Computed values

r²SCAN+rVV10 gives an α-In2Se3-structured Ga2S3 single layer (at -1% biaxial strain, in a form with sixfold metals and the middle anion moved along a lattice vector, on the polar form's lattice) (remark: not checked against measurements) an energy relative to the polar form of 109.86 meV per 5-atom cell.
r²SCAN+rVV10 gives monolayer α-In2Se3 (at -2% biaxial strain, in a form that is polar, but stacked as AbBaC, on the polar form's lattice) (remark: not checked against measurements) an energy relative to the polar form of 10.10 meV per 5-atom cell.
r²SCAN+rVV10 predicts that an α-In2Se3-structured Ga2Se3 single layer (in a form that is polar, but stacked as AbBaC, on its own relaxed lattice) (remark: not checked against measurements) has an energy relative to the polar form of 8.23 meV per 5-atom cell.